Calculated properties

monoclinic HfO₂, Hᵢ-Ba_Hf complex, charge 0, spin 1/2, about C1 symmetry, nucleus: Hf with 8 O at 2.04 to 2.88 Å, 2.15 Å from the atom with the most spin by hybrid DFT (HSE06) (remark: this charge is never the stable one; the isotropic part lacks core polarization) -> principal component of A(¹⁷⁷Hf) with the smallest absolute value -9.27 MHz, principal component of A(¹⁷⁷Hf) with the second-largest magnitude -9.65 MHz, principal component of A(¹⁷⁷Hf) with the largest absolute value -11.1 MHz
ZrHfO₄ [Pc], Ga_Hf-F_O complex, polar orthorhombic phase, Hf and Zr in alternate (001) planes, charge -1, spin 1/2, on the O site with 2 Hf and 1 Zr at a mean 2.11 Å, about C1 symmetry, nucleus: Hf with 7 O at 2.04 to 2.26 Å, 3.5 Å from the atom with the most spin by hybrid DFT (HSE06) (remark: this charge is never the stable one; the isotropic part lacks core polarization) -> principal component of A(¹⁷⁷Hf) with the smallest absolute value 5.09 MHz, principal component of A(¹⁷⁷Hf) with the second-largest magnitude 5.67 MHz, principal component of A(¹⁷⁷Hf) with the largest absolute value 7.09 MHz